compound & symmetry & case & functional & result \\
\hline
Mg2SnSiO6 & R3 & +1.2% uniaxial strain along [0001] & PBE & lowest zone-center optical phonon frequency (negative if imaginary) 186.5 cm⁻¹; mean electronic dielectric constant ε$_{∞}$ 3.572; static refractive index n(0) averaged over directions 1.890; linear birefringence (e-ray index minus o-ray index) -0.105 \\
InNbP2I2 & P2/m & - & PBE+D3(BJ) & computed band gap 0.0 eV \\
CuZnH4 & Cmmm & - & PBE & electronic DOS in a window of about ±0.2 eV centered on the Fermi energy 0.190 states/eV per atom \\
CdSb2SnS6 & - & sheet & HSE06 & computed minimum direct band gap 2.038 eV \\